First-principles data

cubic BN, V_N-C_N, Q = +1, S = 1/2, point group ~Cs; PBEsol on HSE06 geometries; total net spin on boron atoms 0.78 electrons; total net spin on carbon atoms 0.04 electrons; total net spin on nitrogen atoms 0.18 electrons